Calculated properties

Calculations on the (10-10) surface of Hg₂SSe (#186) (t_film = 3.8 Å) with DFT (LDA) yield an ionization potential of 5.54 eV.
With DFT (LDA), we obtain for the (010) surface of Cu₂Al₅ (#2) (t_film = 17.0 Å) an average nearest-neighbor distance ⟨dNN⟩ of 2.550 Å, a z_max − z_min of the slab's atomic positions of 16.18 Å and a smallest interatomic separation of 2.518 Å.
Calculations on Ga3Al2Sb5 (R3m) with DFT-PBEsol yield a calculated min. direct gap of 0.248 eV. Experiment gives Al0.4Ga0.6Sb (alloy, F-43m) a band gap of 1.16 eV (300 K, cast ingot, p-type 8.6e17 to 2.8e18 cm-3, optical).
Calculations on Ca₄SiBr₄ (#215) with DFT-PBEsol yield a direction-averaged hole mass mh (harmonic mean) of 0.488 mₑ.
Calculations on the (100) surface of Sr₂ZrTiO₆ (#87) (t_film = 5.7 Å) with DFT (r2SCAN) yield an ionization potential of 5.65 eV.
With WC, we obtain for the (001) surface of MnFe₂Ni₃ (#10) (t_film = 12.2 Å) (remark: doubtful: it includes the strain energy of another functional's geometry) a surface energy of 2.53 J m⁻².
Calculations on Hg substituting for Ag in AgCd2CCl (Pm) (1 in 6) with DFT (r2SCAN) (remark: doubtful) yield a ΔE_sub of 0.46 eV.
Calculations on Si-site Ga (site 8 of 8) in GeSi₂ (#8) (1 in every 16 substituted) with DFT-PBEsol yield an a-axis length of 20.35 Å, a lattice constant b of 3.907 Å, a cell parameter along the c axis of 6.772 Å, an average distance from the impurity site to the 4 nearest atoms of 2.407 Å and a relative change in mean atomic volume of 0.712 %.
Calculations on the (11-20) surface of 15R-ZnS (t_film = 7.6 Å) with DFT (r2SCAN) yield an electron affinity χ of 3.21 eV. As measured, ZnS (zincblende, F-43m) has an electron affinity of 3.9 eV.
With PBE+D3(BJ), we obtain for NbSTe (#160) a ΔEf of -0.76 eV atom⁻¹.
With vdW-DF-C09, we obtain for the (11-20) surface of TiNbCN (R3m) (9.3 Å film) a calculated E_gap of 0.00 eV.
Calculations on Ga substituting for Si (site 2 of 2) in alpha-Si3N4 (P31c) (1 in 12) with DFT-PBE yield an a-axis length of 7.912 Å, a cell parameter along the c axis of 5.664 Å, an average distance from the impurity site to the 4 nearest atoms of 1.892 Å and a relative change in mean atomic volume of 2.431 %.
With DFT-PBEsol, we obtain for a neutral In monovacancy in CuInSSe (#25) (32 atoms per supercell, pure elements as reference) an E_form of 2.58 eV.
Calculations on the (010) surface of InAl₄As₄Sb (#44) (t_film = 4.1 Å) with DFT-PBE yield an ionization potential of 4.99 eV.
With DFT-PBE, we obtain for a neutral O monovacancy (site 5 of 5) in TiWO₅ (#26) (28 atoms per supercell, pure elements as reference) (remark: doubtful) an E_form of 4.36 eV.
Calculations on Ta-site Mo in 6H-Ba₄Ta₂O₉ (#176) (1 in every 4 substituted) with DFT-PBEsol yield a ΔE_sub of 3.73 eV.